Calculations on a Fe dopant on an Al site in γ′-trinickel aluminide (doped with 12.5% iron) with r2SCAN yield a unit-cell parameter a of 3.525 Å, a ⟨d_NN⟩ (dopant site, 12-fold coordination) of 2.484 Å and a relative change in mean atomic volume of -0.102 %.
With HSE06, we obtain for clinopyroxene manganese metagermanate(001) (film 5.2 angstroms in thickness) (remark: not the ground state) a magnetic moment per atom of 1.00 μ_B/atom.
With PBEsol, we obtain for Cd4 S1 Se3 in Amm2 a VRH shear modulus G of 16.08 GPa, an E_Hill of 43.97 GPa, a Poisson's ratio (Voigt–Reuss–Hill average) of 0.367, an aggregate compressional wave velocity V_P of 3.730 km/s, a polycrystalline transverse sound velocity of 1.710 km/s and a Debye temperature from elastic wave velocities of 191.0 K.
Calculations on Ca2 Co1 Mg1 Rh1 in C2/c with optB88-vdW+SOC yield a magnetic moment per atom of 0.21 μ_B/atom.
With WC, we obtain for Pt4 Si3 Sr2 in I-4m2 a computed band gap E_g of 0.00 eV.
Calculations on GdBiO4 in P21/c with r2SCAN yield a lowest zone-center optical phonon frequency (negative if imaginary) of 63.16 cm-1.
With HSE06, we obtain for the neutral Se vacancy in Cd1 S3 Se3 Zn5 in R3 (24-site supercell, all Δμ = 0 relative to the elemental phases) a ΔE_f of 3.18 eV.
With PBEsol, we obtain for Au6 In1 Sn3(110) in Cmc2₁ (film 13.9 angstroms in thickness) a near-Fermi-level density of states (DOS, window half-width ≈ 0.2 eV) of 0.372 states/eV per atom.
With vdW-DF-cx, we obtain for Ba5 Mg1 Sr4(101) in P4/mmm (film 12.9 angstroms in thickness) (remark: doubtful) a near-Fermi-level density of states (DOS, window half-width ≈ 0.2 eV) of 1.302 states/eV per atom.
With HSE06, we obtain for Ba1 Cu1 Si1(001) in P2₁3 (film 9.8 angstroms in thickness) a computed band gap E_g of 0.00 eV.
Calculations on B4 Ru1 W1(11-20) in P-6m2 (film 5.8 angstroms in thickness) with r2SCAN yield a specific surface energy of 3.17 J/m².
With r2SCAN, we obtain for Cd2 Ge1 P4 Si1 in I-4 a B_0 of 79 GPa.
Calculations on a neutral Pd antisite on the Ge site in Ge2 La3 Pd1 Sn3 in P31m (27-site supercell, all Δμ = 0 relative to the elemental phases) with LDA (remark: doubtful: it includes the strain energy of another functional's geometry) yield a ΔE_f of -0.42 eV.
With optPBE-vdW, we obtain for the neutral F interstitial in Ba1 Co1 O8 Se2 in R-3 (simulation box of 36 atoms) a total spin magnetic moment of the cell of 10 μB and a maximum site-projected spin moment of 2.791 μB.
With MACE-MPA-0 (machine-learned potential), we obtain for Al1 As3 Ga2 in Cc a volume of 23.6 Å3/atom.
With PET-MAD-S 1.6 (machine-learned potential), we obtain for As3 Na2 Pb4 Rb2 Sb1 in Cm a VRH shear modulus G of 12.81 GPa, an E_Hill of 32.34 GPa, a frequency of the highest optical mode at Γ in the computed cell of 175.2 cm-1, an energy relative to the composition-weighted average of RbNaPb₂As₂ and RbNaPb₂Sb₂ in their P3m1 forms of 5.842 meV atom⁻¹, a Poisson's ratio (Voigt–Reuss–Hill average) of 0.263 and an aggregate compressional wave velocity V_P of 2.610 km/s.
Calculations on a thin film exposing the (10-10) face of Fe1 Pt2 (approximately 13 Å thick, with Mn on the outermost Fe sites) with HISS yield a near-Fermi-level density of states (DOS, window half-width ≈ 0.2 eV) of 0.364 states/eV per atom, a spin polarisation near the Fermi level of -40.17 % and a maximum site-projected spin moment of 4.451 μB.
Calculations on Ca4 Ge1 Nb4 Sn3 in Amm2 with HSE06 (remark: doubtful: it includes the strain energy of another functional's geometry) yield an energy relative to the composition-weighted average of CaNbGe and CaNbSn in their I4/mmm forms of 4.790 meV atom⁻¹.
With PBEsol, we obtain for YAuBi2 in P4/mmm a near-Fermi-level density of states (DOS, window half-width ≈ 0.4 eV) of 0.465 states/eV per atom.
Calculations on a Si dopant on a Ga site in Au1 Ga1 Sc1 in P-6m2 (sublattice concentration 1/12) with r2SCAN yield a unit-cell parameter a of 4.393 Å, a lattice constant c of 6.544 Å, a ⟨d_NN⟩ (dopant site, 10-fold coordination) of 2.854 Å and a relative change in mean atomic volume of -0.360 %.
With OFR2, we obtain for Al substituting for Cu in Pt7Cu in Fm-3m (1 in 4) a near-Fermi-level density of states (DOS, window half-width ≈ 0.4 eV) of 1.092 states/eV per atom.
With r2SCAN, we obtain for S2 Sb1 Sc4 Te1 in P2/m a B_0 of 84 GPa.
With GAM, we obtain for AgNi2Pd2Sn in Imm2 (remark: doubtful: the cell and its end members may not have kept one structure) an energy relative to the composition-weighted average of AgNi₄Sn and AgPd₄Sn in their F-43m forms of 16.31 meV atom⁻¹.
With r2SCAN, we obtain for a Zn dopant on a Ga site in Ag1 Ba1 Ga1 Ge2 in I-4m2 (sublattice concentration 1/5) a substitution energy of -0.13 eV.
With PBEsol, we obtain for the neutral Ga vacancy (2-fold site) in Ba1 Co2 Ga9 in P6/mmm (24-site supercell, all Δμ = 0 relative to the elemental phases) a ΔE_f of 1.84 eV.
With SevenNet-0 (machine-learned potential), we obtain for the (010) surface of Cu2I3 in Cc (6.1 Å film) a specific surface energy of 0.07 J/m².
With PBEsol+U+D3, we obtain for Cu substituting for Ca in Ca2Ga2O5 in Ima2 (1 in 8) a total spin magnetic moment of the cell of 1 μB and a maximum site-projected spin moment of 0.645 μB.
Calculations on an Al dopant on a Si site in hexagonal yttrium disilicide (sublattice concentration 1/24) with r2SCAN yield a near-Fermi-level density of states (DOS, window half-width ≈ 0.4 eV) of 0.491 states/eV per atom.
Calculations on Cr substituting for Nb in KNbO3 in P4mm (25% Cr) with mBJ yield a total spin magnetic moment of the cell of 1 μB and a maximum site-projected spin moment of 0.854 μB.
With r2SCAN, we obtain for the neutral Sr vacancy in F6 Mo1 Sr1 in Fm-3m (simulation box of 32 atoms) (remark: doubtful: the average over energy may be far from the value at the Fermi level itself, and can even change the other way) a near-Fermi-level density of states (DOS, window half-width ≈ 0.4 eV) of 0.397 states/eV per atom.
With Stillinger-Weber (force field), we obtain for Hg2Zn3Se4Te in Imm2 a lowest zone-center optical phonon frequency (negative if imaginary) of 39.93 cm-1.
Calculations on a neutral Cl self-interstitial in Cl5 Fr2 Mo1 O1 in I4mm (36-site supercell, all Δμ = 0 relative to the elemental phases) with SOGGA (remark: doubtful: it includes the strain energy of another functional's geometry) yield a ΔE_f of 0.75 eV.